Computed values

Crystal; Case; Functional; Remark; E/atom above the bulk metal [eV]; Binding energy per atom relative to free atoms (positive = bound) [eV]
a 3-atom Ir cluster on Si(100)-(2×1), with one F on each dimer atom; lowest form found, including any reaction with the surface; r2SCAN+rVV10; "this method missed its lab check; may include a change of the surface itself; an atom lies within the surface; it reacts with the surface, and a lower structure may well be missing"; 0.47; 7.10